A-type Gd2O3 was studied in DD-r²SCANH (remark: doubtful: the k-points may have missed a band edge, or a crossing of bands), where its calculated widest gap near the Fermi level equals 6.077 eV and its calculated gap between filled and empty levels equals 6.077 eV. As measured, Gd2O3 (cubic, Ia-3) has a band gap of 5.4 eV.

MoSeTe (space group Imm2) was studied in r²SCAN+rVV10, where its calculated widest gap near the Fermi level equals 0.866 eV and its calculated gap between filled and empty levels equals 0.866 eV.